Computed values

Crystal	Space group	Case	Functional	Remark	Result
N occupying the oxygen site in a-InGaZnO4 cooled from the melt at 270 K/ps	-	oxygen site, nearest neighbors in the defect-free cell: Ga 1.88 Å, In 2.08 Å, Zn 2.28 Å, In 2.36 Å	DFT (r2SCAN)	a learned potential made the glass; not checked against measurements, and a related check on crystals missed; a single hole may be bound too weakly; one site in one model	E_CBM - E(0/-1) 0.83 eV; E(0/-1) - E_VBM 0.65 eV
amorphous In-Ga-Zn oxide (In:Ga:Zn = 1:1:4)	-	O atom (of a hydroxyl; neighbours Ga at 1.88 Å (which has 4 O), Zn at 2.05 Å (5 O), Zn at 2.24 Å (5 O); H at 1.010 Å; 1.01 Å from the defect) at interstitial H (charge +1; as a hydroxyl; nearest metals Zn at 2.3 Å, Ga at 2.4 Å, Ga at 2.7 Å, Zn at 2.8 Å and Zn at 3.2 Å)	DFT (r2SCAN)	not checked against measurements; a learned potential made the glass; includes a lasting rearrangement of the glass; without the cell's charged background, about 0.2 eV higher per unit of positive charge; with the core hole its sign may differ	O 1s binding energy shift without final-state effects, relative to the O average in the defect-free film 0.85 eV; change in the atom's initial-state O 1s binding energy on introducing the defect 1.20 eV
Rh_i in amorphous Ni55W45	-	largest interstitial voids as initial sites, relaxed, arithmetic mean over sites	DFT (r2SCAN)	a learned potential made the glass	electrons lost by Rh at the lowest-barrier hop's transition state (Bader analysis) -0.62 e; volume enclosed by the zero-flux surfaces around Rh at the lowest-barrier hop's saddle point 15.7 Å^3; magnetic moment of Rh at the easiest hop's saddle 0.0 μB; shortest interatomic distance to Rh at the saddle point of the minimum-barrier jump 2.31 Å
(NH2 + H)/Si(100)-(2×1) (one pair per dimer, all NH2 on one side of the row)	-	C atom (in C9H24HfN3; bonded to 2 H, N and C; one of 3 alike) of the adsorbed product of the step N-H* + Hf(NEtMe)4 → N-Hf(NEtMe)3* + HNEtMe, adsorbate coverage of 0.85 per nm²	PBEsol ΔSCF on r2SCAN+rVV10 geometries	its lab check passed, but had no case like this; the product may have lower forms	BE(C 1s) relative to E_vac of the surface prior to adsorption (single-line experimental calibration) 289.51 eV
B2 adsorbed on Rh(111)	-	-	r2SCAN+rVV10//rev-vdW-DF2	the same calculation in rev-vdW-DF2 missed its lab check; the slab's lower magnetic state isn't used	reaction energy of formation from gaseous BH3 and gaseous H2 -2.75 eV
decomposition of chemisorbed or physisorbed SiH2I2 to surface-bound SiHI2 and H on Co/Si-terminated CoSi(100)	-	-	rev-vdW-DF2	it probably has a faster way to split; an earlier saddle may be higher	breaking Si-H bond distance at the TS 2.95 Å; ν‡ (magnitude of the imaginary frequency, fixed slab) 725 cm-1; net Bader charge of the adsorbate at the transition state -0.60 e; zero-point energy contribution to the forward activation barrier -0.04 eV
the aqueous reaction B(OH)2(NHBH2) + H3PO4 → BH2(NH2) + P(O)(OH)2(OB(OH)2)	-	undissociated molecules at 1 mol/L in pure water, no explicit solvent	r2SCAN-D4/SMD//B3LYP-D4	checked against only a few measurements	reaction Gibbs energy ΔrG at 25 °C -29.7 kJ/mol
(10-11) twin boundary in corundum Al2O3	-	-	DFT-PBEsol	not checked against measurements; a lower structure may exist	σGB (grain boundary energy) 1.186 J m⁻²
aqueous-phase scission of the Si-C linkage by HF2⁻ in the Si(OH)3-CH3 cluster representing an organosilicate low-κ dielectric	-	associative pathway, 3 additional explicit waters, etchant concentration 1 mol/L	PBE0-D3(BJ)/SMD//B3LYP-D4	this method missed its lab check	Gibbs free energy of the reactant complex relative to the separated reactants at 25 °C 8.5 kJ/mol; Gibbs free energy change at 25 °C from the separated reactants to transition state 1 (Si-F bond-forming step) 73.4 kJ/mol; ΔG(INT) vs. separated reactants (adduct, 25 °C) 46.6 kJ/mol; ΔG(isolated reactants → transition state 2) for Si–C cleavage accompanied by H transfer at 25 °C 156.5 kJ/mol; ΔG of the product complex vs. separated reactants (25 °C) -88.5 kJ/mol
YAl3N4	Cm	N-site Cl, ordered alloy, Wyckoff position 2a, coordinated by 4 Al at an average distance of 2.02 Å	DD-RSH-CAM	a lower state may be missing	E(+2/0) - E_VBM 4.17 eV; E_CBM - E(+2/0) 0.10 eV
the gas-phase reaction SiBr3I → SiBr2I + Br	-	-	RPBE//PBE0-D3(BJ)	not checked against measurements	ΔHr(T = 298 K) 308.6 kJ/mol
Y3Au2	P4/mbm	r2SCAN-optimized geometry	r2SCAN + SOC	-	average Fermi velocity 1.66 ×10⁵ m/s
P(CH3)3 on Al-terminated theta-CuAl2(001)	-	A = 1.46 nm²	optB88-vdW//rev-vdW-DF2	not checked against measurements	E_ads per adsorbate at 0.7 nm⁻² (average, negative = bound) -1.23 eV; E_ads per adsorbate at 1.4 nm⁻² (average, negative = bound) -1.19 eV; E_ads per adsorbate at 2.1 nm⁻² (average, negative = bound) -1.15 eV; E_ads per adsorbate at 2.7 nm⁻² (average, negative = bound) -1.13 eV
ferroelectric orthorhombic hafnia	-	O-site C, global-minimum configuration found for each charge state	DFT (r2SCAN)	the supercell may bias an open shell's anisotropy; not checked against measurements	strain derivative of the defect formation energy, dE_f/dε, for biaxial tension in the (001) plane, q = +1, EF at the VBM -291 meV/%; formation energy strain slope, uniaxial tension ∥ [100], q = +1, EF − E_VBM = 0 -137 meV/%
MoH2Cp2 adsorbed on Mo(110) precovered with 11.4 O per nm²	-	A = 1.75 nm²	RPBE//rev-vdW-DF2	the same calculation in rev-vdW-DF2 missed its lab check on clean surfaces; the layer has a lower arrangement that the search missed	E_ads (negative if bound) 0.61 eV
decomposition of chemisorbed or physisorbed CH3CH2CH2 to surface-bound CH3CHCH2 and H on N/Ti-terminated TiN(100)	-	-	RPBE//rev-vdW-DF2	-	forward barrier Ea,fwd, referenced to the adsorbed reactant 1.17 eV
amorphous SiO2 with 4.1 OH per nm², carrying the product of O-H* + MoCp2H2 → O-MoH(C5H5)2* + H2	-	reaction MoH(C5H5)2* + H2 → MoH2(C5H5)* + CpH, 1.45 nm² surface unit cell, gas-phase pressure of 10 Pa	transition-state theory on r2SCAN+rVV10	not checked against measurements; from a constrained structure, not a true saddle; one patch of a glass that a learned potential made; the precursor's own reaction is doubtful; the slab has a lower form; with estimated vibrations	log10 of the net rate per site in s⁻¹ at 150 °C, ignoring competing reactions -18.1; log10 of the net rate per site in s⁻¹ at 250 °C, ignoring competing reactions -14.0; log10 of the net rate per site in s⁻¹ at 350 °C, ignoring competing reactions -11.2; log10 of the net rate per site in s⁻¹ at 450 °C, ignoring competing reactions -9.2
amorphous InGaZnO_x (In/Ga/Zn molar ratio 2/1/1)	-	O atom (bonded to 2 In, 1 Ga and 1 Zn at 2.02 to 2.34 Å), quenched structure 6, no defects	LAK on r2SCAN geometries	such values missed their lab check; a learned potential made the glass	nuclear quadrupole coupling constant C_Q of ¹⁷O 2.39 MHz
single Cu adatom on one layer of pseudomorphic Ti on Ta(110)	-	-	DFT-PBEsol	not checked against measurements; the added element's arrangement is assumed	Ea for hopping along the fast-diffusion direction 0.213 eV
first transition state in the aqueous cleavage of the Si-O bond of Si(OH)2(O⁻)-OSiH3 (a cluster model of SiO2 in an alkali) by acid hydrolysis with H3O⁺	-	3 further explicit waters, etchant at 1 mol/L, associative path; at this point: Si-O forms	ωB97M-V/SMD//B3LYP-D4	-	Wiberg bond index (WBI) for the Si-O bond to the departing group 0.65; intrinsic atomic orbital (IAO) charge on the Si center 1.90 e; IAO charge on the leaving O -1.03 e; WBI of the forming Si–O bond 0.24
loss of one H atom from adsorbed AlH3 to the surface, forming AlH2* and H*, on Al-terminated RuAl(100)	-	-	optB88-vdW//rev-vdW-DF2	the same calculation in rev-vdW-DF2 missed its lab check	forward barrier Ea,fwd, referenced to the adsorbed reactant 0.84 eV; TS energy vs. gas-phase reactant -1.53 eV
amorphous InGaZnO_x (In/Ga/Zn molar ratio 3/1/2)	-	Zn atom (bonded to 4 O; 3.66 Å from the defect) at an O vacancy (charge +2; the missing O was bonded to 3 In and 1 Zn; nearest metals Zn at 1.9 Å, In at 1.9 Å, In at 2.6 Å, In at 2.9 Å and In at 3.0 Å)	DFT (r2SCAN)	not checked against measurements; a learned potential made the glass; without the cell's charged background, about 0.2 eV higher per unit of positive charge; with the core hole its sign may differ	Zn 1s binding energy shift without final-state effects, relative to the Zn average in the defect-free film -0.04 eV; change in the atom's initial-state Zn 1s binding energy on introducing the defect 0.43 eV
β-Si3N4(0001) with 6.0 NH2 and 6.0 NH per nm²	-	band of the rock of CH3 bonded to C (mixed with the C-C stretch of CH2 bonded to C and Si; C-C stretch of CH3 bonded to C; the lower in wavenumber of 2 such; one mode per cell) at the reacting site after the step N-H* + Si(nPr)Cl3 → N-Si(nPr)Cl2* + HCl, 1.5 nm² cell	r2SCAN+rVV10	the product may have lower forms	weight of the assigned motion in the band 36 %
neutral K atom interacting with a neutral Tc atom in vacuum	-	lowest electronic state found, relative to the separated-atom limit	scalar-relativistic MP2	not checked against measurements; less sure, as one determinant describes the pair poorly	potential energy of interaction with the atoms 2.4 Å apart 0.549 eV; potential energy of interaction with the atoms 2.6 Å apart 0.055 eV